First-principles data

According to r2SCAN meta-GGA, Ba$_2$Au$_6$ZnGa (R-3m, rhombohedral) has a plasma frequency of 3.90 eV, a rms Fermi velocity of 6.24 ×10⁵ m/s, a resistivity times mean free path of 21.4 ×10⁻¹⁶ Ω m², a lowest plasma frequency of 3.33 eV, a highest plasma frequency of 4.15 eV and a resistivity times mean free path along best axis of 19.0 ×10⁻¹⁶ Ω m².
At the r2SCAN meta-GGA level, PtIn$_3$ (Cmcm, orthorhombic) shows a plasma frequency of 5.22 eV, a rms Fermi velocity of 9.67 ×10⁵ m/s, a resistivity times mean free path of 18.0 ×10⁻¹⁶ Ω m², a lowest plasma frequency of 4.79 eV, a highest plasma frequency of 5.89 eV and a resistivity times mean free path along best axis of 14.3 ×10⁻¹⁶ Ω m².
According to r2SCAN meta-GGA, Mg$_7$Ga (I4/mmm, tetragonal) has a plasma frequency of 6.96 eV, a rms Fermi velocity of 10.7 ×10⁵ m/s, a resistivity times mean free path of 11.2 ×10⁻¹⁶ Ω m², a lowest plasma frequency of 6.27 eV, a highest plasma frequency of 7.29 eV and a resistivity times mean free path along best axis of 10.2 ×10⁻¹⁶ Ω m².
According to r2SCAN+rVV10, NiPtTe4 (P2/m) has a plasma frequency of 4.02 eV, a rms Fermi velocity of 5.47 ×10⁵ m/s, a resistivity times mean free path of 18.3 ×10⁻¹⁶ Ω m², a lowest plasma frequency of 3.82 eV, a highest plasma frequency of 4.15 eV and a resistivity times mean free path along best axis of 16.5 ×10⁻¹⁶ Ω m².